δ-Al3Ni2 (space group P-3m1), +3% uniaxial strain along [0001], other dimensions held
functional: PW91
remark: doubtful
elastic strain energy: 10.53 meV/atom